{"formula": "overall reaction W(CH3)6(g) + (8/3) Si3H8(g) = WSi2(s) + 6 SiH3CH3(g) + (5/3) H2(g)", "xc": "ωB97M-V with measured sublimation enthalpies and rev-vdW-DF2's formation energy of the solid", "remark": "this method missed its lab check", "reaction enthalpy at 298 K [eV]": -8.66}
{"formula": "reaction [NiCl2]2(g) + 4 SiHCl3(g) → Ni2Si(s) + 3 SiCl4(g) + 4 HCl(g)", "xc": "ωB97M(2) with measured sublimation enthalpies and rev-vdW-DF2's formation energy of the solid", "remark": "the same calculation in ωB97M-V missed its lab check", "reaction enthalpy at 298 K [eV]": -2.41}
{"formula": "reaction TiCpCl3(g) + 7/4 Si2H6(g) → TiSi2(s) + 3/2 SiCl2(g) + 5/2 C2H4(g) + 11/4 H2(g)", "xc": "CCSD(T) with measured sublimation enthalpies and rev-vdW-DF2's formation energy of the solid", "reaction enthalpy at 298 K [eV]": 1.94}
{"formula": "formation of solid molybdenum from Mo(PF3)6(g) and 2 O3(g) with release of 6 POF3(g)", "xc": "ωB97M-V with measured sublimation enthalpies", "remark": "this method missed its lab check", "reaction enthalpy at 298 K [eV]": -18.87}
{"formula": "reaction Ru(cymene)(tmm)(g) + 2 CH3OH(g) → Ru(s) + 7 C2H4(g) + 2 CO(g)", "case": "cymene: p-cymene, tmm: trimethylenemethane", "xc": "ωB97M(2) with measured sublimation enthalpies", "remark": "the same calculation in ωB97M-V missed its lab check", "reaction enthalpy at 298 K [eV]": 4.67}
{"formula": "reaction Ni(dmap)2(g) + 2 SiH3Cl(g) → NiSi2(s) + 2 CH3N(CH3)CH2C(CH3)O(g) + 3 H2(g) + 2 HCl(g)", "case": "dmap: 1-dimethylamino-2-propoxide", "xc": "ωB97M(2) with measured sublimation enthalpies and rev-vdW-DF2's formation energy of the solid", "remark": "the same calculation in ωB97M-V missed its lab check", "reaction enthalpy at 298 K [eV]": 1.71}
{"formula": "reaction TiCl4(g) + 7/6 Al(CH3)3(g) → TiAl(s) + 1/6 AlCl3(g) + 7/2 CH3Cl(g), per TiCl4 consumed", "xc": "ωB97M(2) with measured sublimation enthalpies and rev-vdW-DF2's formation energy of the solid", "remark": "the same calculation in ωB97M-V missed its lab check", "reaction enthalpy at 298 K [eV]": 3.90}
{"formula": "reaction Ni(acac)2(g) + 5 AlH3(N(CH3)3)(g) → NiAl3(s) + 2 AlH2(acac)(g) + 5 N(CH3)3(g) + 11/2 H2(g)", "case": "acac: acetylacetonate", "xc": "ωB97M(2) with measured sublimation enthalpies and rev-vdW-DF2's formation energy of the solid", "remark": "the same calculation in ωB97M-V missed its lab check", "reaction enthalpy at 298 K [eV]": -3.30}
{"formula": "reaction Rh(acac)3(g) + 9 Zn(C2H5)2(g) → Rh(s) + 9 Zn(g) + 45/2 C2H4(g) + 6 CO(g) + 21/2 H2(g)", "case": "acac: acetylacetonate", "xc": "ωB97M-V with measured sublimation enthalpies", "remark": "this method missed its lab check", "reaction enthalpy at 298 K [eV]": 25.08}
{"formula": "reaction IrH(PF3)4(g) + 10 Al(CH3)2Cl(g) + 13 H2(g) → IrAl(s) + 5 Al(CH3)Cl2(g) + 4 AlF3(g) + 15 CH4(g) + 4 PH3(g)", "xc": "ωB97M-V with measured sublimation enthalpies and rev-vdW-DF2's formation energy of the solid", "remark": "this method missed its lab check", "reaction enthalpy at 298 K [eV]": -16.22}
{"formula": "reaction Co(iPr-dad)2(g) + 2 SiH4(g) → CoSi2(s) + 4 CH3CHCH2(g) + 4 HCN(g) + 6 H2(g)", "case": "iPr-dad: 1,4-diisopropyl-1,4-diazabutadiene", "xc": "ωB97M-V with measured sublimation enthalpies and rev-vdW-DF2's formation energy of the solid", "remark": "this method missed its lab check", "reaction enthalpy at 298 K [eV]": 4.82}
{"formula": "reaction 3 IrCl(CO)3(g) + 13/4 Si2H6(g) → Ir3Si5(s) + 3/2 SiCl2(g) + 9 CO(g) + 39/4 H2(g)", "xc": "ωB97M-V with measured sublimation enthalpies and rev-vdW-DF2's formation energy of the solid", "remark": "this method missed its lab check", "reaction enthalpy at 298 K [eV]": -3.25}
{"formula": "reaction RuCp2(g) + 1/2 [Al(N(CH3)2)3]2(g) → RuAl(s) + 2 CpH(g) + 3 CH3NCH2(g) + 1/2 H2(g)", "xc": "ωB97M-V with measured sublimation enthalpies and rev-vdW-DF2's formation energy of the solid", "remark": "this method missed its lab check", "reaction enthalpy at 298 K [eV]": 4.18}
{"formula": "the reaction MoO2Br2(g) + 3 SiH3CH3(g) → MoSi2(s) + SiBr2(g) + 2 CO(g) + 15/2 H2(g) + CH3(g)", "xc": "ωB97M(2) with measured sublimation enthalpies and rev-vdW-DF2's formation energy of the solid", "remark": "the same calculation in ωB97M-V missed its lab check", "reaction enthalpy at 298 K [eV]": 4.28}
{"formula": "reaction TaF5(g) + 13/4 SiH4(g) → TaSi2(s) + 5/4 SiF4(g) + 13/2 H2(g), per TaF5 consumed", "xc": "ωB97M-V with measured sublimation enthalpies and rev-vdW-DF2's formation energy of the solid", "remark": "this method missed its lab check", "reaction enthalpy at 298 K [eV]": -3.45}
{"formula": "reaction Ir(CH2CHCHCH2)Cp(g) + 1/2 H2(g) → Ir(s) + CpH(g) + CH2CHCHCH2(g)", "xc": "ωB97M-V with measured sublimation enthalpies", "remark": "this method missed its lab check", "reaction enthalpy at 298 K [eV]": -0.26}